Simulation summary

Q: What does r²SCAN+rVV10 with HSE06 band edges give for Zr on Ac's site in CaAcAgTe3 (space group P21/m)?
A: The (0/1+) thermodynamic transition level above the valence band edge is 1.08 eV and the (0/1+) thermodynamic transition level below the conduction band edge is 0.39 eV.

Q: What does DD-RSH-CAM give for the Vac_P defect in AsP5 (space group Cm) (Wyck. 2a, frac. coords. 0.04 0 0.49)?
A: The (1-/0) thermodynamic transition level above the valence band edge is 0.05 eV and the (1-/0) thermodynamic transition level below the conduction band edge is 0.67 eV.